First-principles data

crystal, symmetry, theory, result
TaHTeSe, R3m, r2SCAN+rVV10, principal EFG component V_zz at the Ta site -9.01 ×10²¹ V/m²; EFG asymmetry parameter η at the Ta site 0.00; magnitude of the Ta quadrupole coupling constant 691 MHz; highest pure quadrupole resonance frequency of tantalum 148 MHz; principal EFG component V_zz at the H site -0.64 ×10²¹ V/m²; EFG asymmetry parameter η at the H site 0.00
Rb3U3VS8, R-3m, r2SCAN+rVV10, principal EFG component V_zz at the Rb site -7.01 ×10²¹ V/m²; EFG asymmetry parameter η at the Rb site 0.45; magnitude of the Rb quadrupole coupling constant 22.6 MHz; highest pure quadrupole resonance frequency of rubidium 11.7 MHz; principal EFG component V_zz at the V site -1.51 ×10²¹ V/m²; EFG asymmetry parameter η at the V site 0.00
Ba2Ag4Zn3Sn, P-4m2, r2SCAN, principal EFG component V_zz at the Ba site -1.26 ×10²¹ V/m²; EFG asymmetry parameter η at the Ba site 0.60; magnitude of the Ba quadrupole coupling constant 7.18 MHz; highest pure quadrupole resonance frequency of barium 3.80 MHz; principal EFG component V_zz at the Sn site -11.0 ×10²¹ V/m²; EFG asymmetry parameter η at the Sn site 0.00
LaYCu3, Cmcm, r2SCAN, principal EFG component V_zz at the La site 3.17 ×10²¹ V/m²; EFG asymmetry parameter η at the La site 0.16; magnitude of the La quadrupole coupling constant 15.8 MHz; highest pure quadrupole resonance frequency of lanthanum 3.38 MHz; principal EFG component V_zz at the Y site -1.40 ×10²¹ V/m²; EFG asymmetry parameter η at the Y site 0.54
Pd8AuAl2, C2/m, r2SCAN, principal EFG component V_zz at the Al site -0.91 ×10²¹ V/m²; EFG asymmetry parameter η at the Al site 0.95; magnitude of the Al quadrupole coupling constant 3.22 MHz; highest pure quadrupole resonance frequency of aluminum 0.860 MHz
Cu3Se2S, Cc, r2SCAN, principal EFG component V_zz at the S site 0.37 ×10²¹ V/m²; EFG asymmetry parameter η at the S site 0.99; magnitude of the S quadrupole coupling constant 0.620 MHz; highest pure quadrupole resonance frequency of sulfur 0.357 MHz
MoNiRh, Imm2, r2SCAN, principal EFG component V_zz at the Mo site -1.67 ×10²¹ V/m²; EFG asymmetry parameter η at the Mo site 0.83; magnitude of the Mo quadrupole coupling constant 0.889 MHz; highest pure quadrupole resonance frequency of molybdenum 0.242 MHz; principal EFG component V_zz at the Ni site 0.92 ×10²¹ V/m²; EFG asymmetry parameter η at the Ni site 0.27
Cs2Zn3SnAs4, C222, r2SCAN+rVV10, principal EFG component V_zz at the As site 13.3 ×10²¹ V/m²; EFG asymmetry parameter η at the As site 0.21; magnitude of the As quadrupole coupling constant 99.6 MHz; highest pure quadrupole resonance frequency of arsenic 50.2 MHz
Sc12MgCo5, Immm, r2SCAN, principal EFG component V_zz at the Mg site -0.89 ×10²¹ V/m²; EFG asymmetry parameter η at the Mg site 0.51; magnitude of the Mg quadrupole coupling constant 4.28 MHz; highest pure quadrupole resonance frequency of magnesium 1.23 MHz
Ba2V4Te3O18, C2/c, r2SCAN, principal EFG component V_zz at the Ba site -4.00 ×10²¹ V/m²; EFG asymmetry parameter η at the Ba site 0.82; magnitude of the Ba quadrupole coupling constant 22.8 MHz; highest pure quadrupole resonance frequency of barium 12.6 MHz
La6Zn2Ga, Fmmm, r2SCAN, principal EFG component V_zz at the Zn site -1.86 ×10²¹ V/m²; EFG asymmetry parameter η at the Zn site 0.05; magnitude of the Zn quadrupole coupling constant 5.49 MHz; highest pure quadrupole resonance frequency of zinc 1.65 MHz; principal EFG component V_zz at the Ga site -0.60 ×10²¹ V/m²; EFG asymmetry parameter η at the Ga site 0.10
La2PdSn6, Amm2, r2SCAN, principal EFG component V_zz at the Pd site -3.27 ×10²¹ V/m²; EFG asymmetry parameter η at the Pd site 0.15; magnitude of the Pd quadrupole coupling constant 52.2 MHz; highest pure quadrupole resonance frequency of palladium 15.6 MHz
BaAg7F12, Im-3, r2SCAN, principal EFG component V_zz at the Ba site 0.00 ×10²¹ V/m²; principal EFG component V_zz at the F site 6.60 ×10²¹ V/m²; EFG asymmetry parameter η at the F site 0.97
CaGa2SiO6, C2/c, r2SCAN, principal EFG component V_zz at the Ca site -3.92 ×10²¹ V/m²; EFG asymmetry parameter η at the Ca site 0.83; magnitude of the Ca quadrupole coupling constant 3.86 MHz; highest pure quadrupole resonance frequency of calcium 0.767 MHz; principal EFG component V_zz at the Ga site -9.32 ×10²¹ V/m²; EFG asymmetry parameter η at the Ga site 0.71
ScPdIn5, P4/mmm, r2SCAN, principal EFG component V_zz at the Sc site -0.80 ×10²¹ V/m²; EFG asymmetry parameter η at the Sc site 0.00; magnitude of the Sc quadrupole coupling constant 4.27 MHz; highest pure quadrupole resonance frequency of scandium 0.914 MHz
Sr2Pt3SnGe4, P-4m2, r2SCAN, principal EFG component V_zz at the Sr site 2.26 ×10²¹ V/m²; EFG asymmetry parameter η at the Sr site 0.82; magnitude of the Sr quadrupole coupling constant 16.7 MHz; highest pure quadrupole resonance frequency of strontium 2.62 MHz; principal EFG component V_zz at the Sn site -17.2 ×10²¹ V/m²; EFG asymmetry parameter η at the Sn site 0.00
FrZnCmTe3, Cmcm, r2SCAN+rVV10, principal EFG component V_zz at the Fr site 9.53 ×10²¹ V/m²; EFG asymmetry parameter η at the Fr site 0.48; principal EFG component V_zz at the Zn site -3.00 ×10²¹ V/m²; EFG asymmetry parameter η at the Zn site 0.41; magnitude of the Zn quadrupole coupling constant 8.84 MHz; highest pure quadrupole resonance frequency of zinc 2.57 MHz
příbramite (CuSbSe2), Pnma, r2SCAN+rVV10, principal EFG component V_zz at the Cu site -0.58 ×10²¹ V/m²; EFG asymmetry parameter η at the Cu site 0.34; magnitude of the Cu quadrupole coupling constant 3.10 MHz; highest pure quadrupole resonance frequency of copper 1.58 MHz; principal EFG component V_zz at the Sb site -20.4 ×10²¹ V/m²; EFG asymmetry parameter η at the Sb site 0.13
PdAu2Sn4, R-3m, r2SCAN, principal EFG component V_zz at the Pd site -5.15 ×10²¹ V/m²; EFG asymmetry parameter η at the Pd site 0.03; magnitude of the Pd quadrupole coupling constant 82.2 MHz; highest pure quadrupole resonance frequency of palladium 24.6 MHz
KPdPaSe3, Cmcm, r2SCAN+rVV10, principal EFG component V_zz at the K site -0.52 ×10²¹ V/m²; EFG asymmetry parameter η at the K site 0.29; magnitude of the K quadrupole coupling constant 0.762 MHz; highest pure quadrupole resonance frequency of potassium 0.386 MHz
Li2FeV(P2O7)2, P1, r2SCAN+U, principal EFG component V_zz at the Fe site 2.20 ×10²¹ V/m²; EFG asymmetry parameter η at the Fe site 0.12; principal EFG component V_zz at the V site -8.04 ×10²¹ V/m²; EFG asymmetry parameter η at the V site 0.25; magnitude of the V quadrupole coupling constant 10.1 MHz; highest pure quadrupole resonance frequency of vanadium 2.15 MHz
Ca2Pt4CuSb3, P-4m2, r2SCAN, principal EFG component V_zz at the Ca site 0.19 ×10²¹ V/m²; EFG asymmetry parameter η at the Ca site 0.78; magnitude of the Ca quadrupole coupling constant 0.186 MHz; highest pure quadrupole resonance frequency of calcium 0.037 MHz; principal EFG component V_zz at the Cu site 1.36 ×10²¹ V/m²; EFG asymmetry parameter η at the Cu site 0.00
TaNbW2B4, Pmm2, r2SCAN, principal EFG component V_zz at the Ta site 3.03 ×10²¹ V/m²; EFG asymmetry parameter η at the Ta site 0.49; magnitude of the Ta quadrupole coupling constant 233 MHz; highest pure quadrupole resonance frequency of tantalum 48.6 MHz; principal EFG component V_zz at the Nb site 1.00 ×10²¹ V/m²; EFG asymmetry parameter η at the Nb site 0.97
Y3Pd2Cu, P21/m, r2SCAN, principal EFG component V_zz at the Cu site -4.29 ×10²¹ V/m²; EFG asymmetry parameter η at the Cu site 0.47; magnitude of the Cu quadrupole coupling constant 22.8 MHz; highest pure quadrupole resonance frequency of copper 11.8 MHz
Sc6ZnP2Se3, C2/m, r2SCAN, principal EFG component V_zz at the Zn site 3.62 ×10²¹ V/m²; EFG asymmetry parameter η at the Zn site 0.89; magnitude of the Zn quadrupole coupling constant 10.7 MHz; highest pure quadrupole resonance frequency of zinc 2.88 MHz; principal EFG component V_zz at the P site 0.22 ×10²¹ V/m²; EFG asymmetry parameter η at the P site 0.76
Ca2Au3Zn4Al, P-4m2, r2SCAN, principal EFG component V_zz at the Ca site 1.65 ×10²¹ V/m²; EFG asymmetry parameter η at the Ca site 0.13; magnitude of the Ca quadrupole coupling constant 1.63 MHz; highest pure quadrupole resonance frequency of calcium 0.349 MHz; principal EFG component V_zz at the Al site -1.12 ×10²¹ V/m²; EFG asymmetry parameter η at the Al site 0.00
Nb3FeB7, Cmcm, r2SCAN, principal EFG component V_zz at the Fe site -1.75 ×10²¹ V/m²; EFG asymmetry parameter η at the Fe site 0.46
AgMgZnF6, C2/c, r2SCAN, principal EFG component V_zz at the Zn site -5.83 ×10²¹ V/m²; EFG asymmetry parameter η at the Zn site 0.39; magnitude of the Zn quadrupole coupling constant 17.2 MHz; highest pure quadrupole resonance frequency of zinc 5.02 MHz
Sc2RhPt, P4/mmm, r2SCAN, principal EFG component V_zz at the Sc site -0.31 ×10²¹ V/m²; EFG asymmetry parameter η at the Sc site 0.93; magnitude of the Sc quadrupole coupling constant 1.65 MHz; highest pure quadrupole resonance frequency of scandium 0.320 MHz; principal EFG component V_zz at the Rh site -1.42 ×10²¹ V/m²; EFG asymmetry parameter η at the Rh site 0.00
LaRhBi, P-62m, r2SCAN, principal EFG component V_zz at the La site -2.33 ×10²¹ V/m²; EFG asymmetry parameter η at the La site 0.46; magnitude of the La quadrupole coupling constant 11.6 MHz; highest pure quadrupole resonance frequency of lanthanum 2.43 MHz; principal EFG component V_zz at the Bi site 26.2 ×10²¹ V/m²; EFG asymmetry parameter η at the Bi site 0.34
TiZn2Si, P4/mmm, r2SCAN, principal EFG component V_zz at the Ti site -1.12 ×10²¹ V/m²; EFG asymmetry parameter η at the Ti site 0.00; magnitude of the Ti quadrupole coupling constant 6.67 MHz; highest pure quadrupole resonance frequency of titanium 1.43 MHz; principal EFG component V_zz at the Zn site 4.29 ×10²¹ V/m²; EFG asymmetry parameter η at the Zn site 0.91
ZrTiPd6, P4/mmm, r2SCAN, principal EFG component V_zz at the Zr site 0.10 ×10²¹ V/m²; EFG asymmetry parameter η at the Zr site 0.00; magnitude of the Zr quadrupole coupling constant 0.446 MHz; highest pure quadrupole resonance frequency of zirconium 0.134 MHz; principal EFG component V_zz at the Ti site 0.93 ×10²¹ V/m²; EFG asymmetry parameter η at the Ti site 0.00